Calculated properties

| formula | case | method | nearest-neighbour distance from the molecule's Cl to surface W [angstrom] | nearest-neighbour distance from the molecule's Hf to surface W [angstrom] | Δz of the precursor's Hf from the undisturbed layer's top heavy atom, positive above it [angstrom] | net Bader charge of the adsorbed molecule [e] |
|---|---|---|---|---|---|---|
| pristine W(110) | trichloro(cyclopentadienyl)hafnium adsorbed on a full inhibitor layer of aniline (bound by aniline → C6H6N* + ½ H2; 2.7 per nm²), less one molecule per cell,, 1.48 nm² cell | r2SCAN+rVV10 | 2.57 | 2.98 | 0.4 | -0.59 |